optB88-vdW gives Ga3Y2Zn [P3m1] a density of states within about 0.2 eV of the Fermi level of 0.517 states/eV per atom.
DFT (r2SCAN) gives Al3AsP2 [Imm2] a formation energy of -0.71 eV/atom.
DFT (r2SCAN) predicts that BaMgO2 [P3121] has a lowest optical phonon at the zone centre (negative if imaginary) of 85.07 cm⁻¹, a mean electronic relative permittivity of 3.401, a long-wavelength refractive index (mean over directions) of 1.844 and a birefringence (extraordinary less ordinary index) of 0.021.
rVV10 gives γ-GaSe [R3m] (+4.5% shear strain between [11-20] and [1-100]) a lowest optical phonon at the zone centre (negative if imaginary) of 53.95 cm⁻¹.